First-principles data

Task: estimate the r2SCAN+rVV10 result for a sheet of CdSnSCl₂ (space group Cmcm, #63) (N = 2 layers).
Answer: hole effective mass (harmonic mean over directions) 2.553 mₑ

Task: estimate the mBJ result for Cs₃KV₄N₈ (space group P4̄m2, #115) (remark: doubtful).
Answer: hole effective mass (harmonic mean over directions) 0.353 mₑ

Q: What does r2SCAN meta-GGA give for Ag₂ZnIn₂S₅ (space group Cm, #8)?
A: The hole effective mass (harmonic mean over directions) is 0.766 mₑ.

Q: What does mBEEF give for Cu₂SiS₂Se (space group Imm2, #44) (remark: doubtful)?
A: The hole effective mass (harmonic mean over directions) is 1.235 mₑ.

Task: estimate the DFT (PBEsol) result for Al₄SnSiTe₂ (space group I4̄, #82).
Answer: hole effective mass (harmonic mean over directions) 0.210 mₑ, polycrystalline shear modulus in the Voigt-Reuss-Hill approximation 25.90 GPa, Young's modulus (Voigt–Reuss–Hill average) 66.38 GPa, maximum phonon frequency at Γ (simulation cell) 425.1 1/cm, E_mix (ref. Al₂SiTe and Al₂SnTe, both I4̄2d) 6.965 meV per atom and ν (Hill average) 0.281

Task: estimate the AK13 result for Al₃In₂P₃Sb₂ (space group Imm2, #44).
Answer: hole effective mass (harmonic mean over directions) 0.350 mₑ

Measurements on Bi2Te3 (R-3m) find a hole mass of 0.2 m_e (300 K).
Task: estimate the DFT-LDA result for Bi2Te3 (space group R3m) (remark: doubtful: the gap is so narrow that the bands may be inverted).
Answer: hole effective mass (harmonic mean over directions) 0.153 mₑ

Task: estimate the vdW-DF2 result for Cs₃TcO₄ (space group I4̄2m, #121) (remark: doubtful).
Answer: hole effective mass (harmonic mean over directions) 5.234 mₑ

Task: estimate the DFT (PBEsol) result for CdZn₄S₂Te₃ (space group R3m, #160).
Answer: hole effective mass (harmonic mean over directions) 0.202 mₑ, polycrystalline shear modulus in the Voigt-Reuss-Hill approximation 23.45 GPa, Young's modulus (Voigt–Reuss–Hill average) 61.69 GPa, stiffness matrix element C11 92.00 GPa and stiffness matrix element C12 38.83 GPa

Q: What does DFT (PBEsol) give for TlHBr₂ (space group I4/mcm, #140)?
A: The hole effective mass (harmonic mean over directions) is 0.514 mₑ, the polycrystalline shear modulus in the Voigt-Reuss-Hill approximation is 7.13 GPa, the Young's modulus (Voigt–Reuss–Hill average) is 18.89 GPa, the stiffness matrix element C11 is 30.96 GPa and the stiffness matrix element C12 is 18.79 GPa.

Q: What does r2SCAN meta-GGA give for YBiSb₄O₈BrCl (space group I4mm, #107)?
A: The hole effective mass (harmonic mean over directions) is 0.779 mₑ, the polycrystalline shear modulus in the Voigt-Reuss-Hill approximation is 42.86 GPa, the Young's modulus (Voigt–Reuss–Hill average) is 109.0 GPa, the E_mix (ref. Bi₂Sb₄O₈BrCl and Y₂Sb₄O₈BrCl, both I4/mmm) is 3.603 meV per atom, the ν (Hill average) is 0.271 and the speed of sound (longitudinal, polycrystalline) is 4.568 km/s.

Task: estimate the PBEsol+D3(BJ) result for Sr3STeSe (space group P2/m).
Answer: hole effective mass (harmonic mean over directions) 0.373 mₑ